Simulation summary

Within rev-vdW-DF2 on r²SCAN+rVV10 geometries, Pd adatom on free-standing O-doped 1H-MoS2 monolayer (one upper-face S replaced by O) (remark: not checked against measurements; the top is a crossing of two electronic states) is found to have a permeation barrier through the sheet from the upper side, relative to the adsorption site where the atom lands of 5.11 eV and a through-layer migration barrier for an atom landing on the lower face, relative to its landing site of 5.35 eV.

Within RPBE//rev-vdW-DF2, the splitting of surface-bound SiH3N(C(CH3)(NCH3))(CH3) into surface-bound SiH2N(C(CH3)(NCH3))(CH3) and one hydrogen adatom on the (10-15) face of ruthenium (remark: it probably has a faster way to split) is found to have a barrier height from the adsorbed reactant to the transition state of 0.02 eV and an apparent activation energy relative to the gas-phase reactant of -2.47 eV.

Within r²SCAN, S at the Σ3 symmetric tilt boundary with (112) boundary plane and [1-10] tilt axis in fcc Rh (most stable site, solute coverage of 1 atom per 0.71 nm²) is found to have a minimum S-Rh distance from the solute of 2.17 Å, a Bader charge of solute S of -0.32 e and a V_Voronoi of the S solute of 10.4 Å^3.

Within ωB97M-V/C-PCM//B3LYP-D4, the NH3-promoted aqueous-phase hydrolysis of the Si-O linkage in the Si(OSiH3)F2-OSiH3 cluster representing SiO2 (3 added explicit waters, c(etchant) = 1 mol/L, along the associative path) (remark: this method missed its lab check; the change with temperature is unreliable) is found to have a decadic logarithm of the Eyring–Polanyi rate per bond in s⁻¹ at 80 °C with etchant at 1 mol dm⁻³ of 3.6.

The reaction NH3(g) → NH2* + H* (dissociative adsorption) at the two atoms of one dimer (bare Ge and bare Ge) on otherwise H-saturated Si(001)(2×1) (slab model with a 2.36 nm² lateral cell) was studied in ωB97M-V//r²SCAN+rVV10 (remark: not checked against measurements), where its pre-reaction adsorption energy, negative when bound equals -1.23 eV and its energy of the product relative to the separated reactants equals -1.34 eV.

An O atom (bonded to 1 Ga and 3 Zn; 3.55 Å from the defect) at an O vacancy holding two H (charge +2; as one H on metal and a hydroxyl; the missing O was bonded to 3 In and 1 Ga; nearest metals In at 2.1 Å, In at 2.2 Å, Ga at 2.3 Å, In at 2.4 Å and Ga at 3.4 Å) in non-crystalline InGaZnO4 was studied in r²SCAN (remark: not checked against measurements; a learned potential made the glass; without the cell's charged background, about 0.2 eV higher per unit of positive charge; with the core hole its sign may differ), where its initial-state O 1s binding energy relative to the average for oxygen in the defect-free film equals 0.34 eV and its O 1s binding energy shift in the initial-state approximation, relative to the same atom without the defect equals 0.17 eV.

A surface Hf atom (bonded to 6 O, and to 2 F of the adsorbate; 1.3 Å below the adsorbate-free surface's top heavy atom) beside the adsorbed product of the step MoF6 → MoF5* + F* on clean m-HfO2(-111) (adsorbate coverage of 0.76 per nm²) was studied in PBEsol ΔSCF on r²SCAN+rVV10 geometries (remark: its lab check passed, but had no case like this; its calibration, in a metal, may not carry over; the product may have lower forms; less sure for a transition metal in a compound), where its Hf 4f7/2 XPS binding energy referred to the vacuum level of the surface before adsorption and calibrated to a single measured peak equals 21.49 eV.

the gas-phase dissociation SnH2Me⁻ → SnH2 + CH3⁻ was studied in ωB97M-V//ωB97X-D3(BJ) (remark: not checked against measurements), where its fragmentation energy at 0 K equals 3.38 eV.